DFT results

When the (001) facet of InAl$_{8}$ (space group I4/mmm) (slab thickness = 4.0 Å) is calculated with r2SCAN+SOC (remark: doubtful), the density of states within about 0.2 eV of the Fermi level is 0.467 states/eV per atom.

We ran r²SCAN on MgSc$_{2}$Zn (space group P4mm) and found that its density of states within about 0.2 eV of the Fermi level is 0.987 states/eV per atom and its mean Fermi velocity is 3.113 10⁵ m/s.

We ran PBEsol on FeCo$_{2}$Ni$_{2}$ (space group R$\bar{3}$m) and found that its density of states within about 0.2 eV of the Fermi level is 0.892 states/eV per atom, its spin polarisation near the Fermi level is -56.03 % and its largest spin moment on one atom is 2.381 μB.

We ran HSE06 on the (110) facet of MgLa$_{3}$Al$_{2}$ (space group P4/mmm) (slab thickness = 10.6 Å) and found that its density of states within about 0.2 eV of the Fermi level is 0.680 states/eV per atom.

We ran HSE03 on the (100) facet of V$_{3}$PtN (space group C2/m) (slab thickness = 17.6 Å) and found that its density of states within about 0.2 eV of the Fermi level is 0.618 states/eV per atom.

We ran r²SCAN on the (100) facet of Y$_{2}$Pd$_{2}$In (space group P4/mbm) (slab thickness = 3.8 Å) and found that its density of states within about 0.2 eV of the Fermi level is 0.691 states/eV per atom.

We ran r2SCAN+SOC on the (110) facet of ScZr$_{4}$N$_{5}$ (space group I4/m) (slab thickness = 15.2 Å) and found that its density of states within about 0.2 eV of the Fermi level is 0.300 states/eV per atom.

When the (100) facet of Y$_{2}$Pt$_{2}$In (space group P4/mbm) (slab thickness = 3.8 Å) is calculated with SCAN+rVV10 (remark: doubtful), the density of states within about 0.2 eV of the Fermi level is 0.919 states/eV per atom.

We ran r²SCAN on LaScNi$_{2}$Si$_{2}$ (space group P$\bar{3}$m1) and found that its density of states within about 0.2 eV of the Fermi level is 0.425 states/eV per atom.

When VPd2NiGe2 (space group P-4m2) is calculated with optB88-vdW, the density of states within about 0.2 eV of the Fermi level is 0.790 states/eV per atom, the spin polarisation near the Fermi level is -24.49 % and the largest spin moment on one atom is 1.607 μB.

When the (10-10) surface of Sc3ZnGa3Ge2 (space group P-62m) (17.6 Å film) is calculated with r²SCAN, the density of states within about 0.2 eV of the Fermi level is 0.418 states/eV per atom.

When the (10$\bar{1}$1) facet of Pt$_{2}$PdSi$_{4}$ (space group R$\bar{3}$m) (slab thickness = 9.9 Å) is calculated with r2SCAN+SOC, the density of states within about 0.2 eV of the Fermi level is 0.404 states/eV per atom.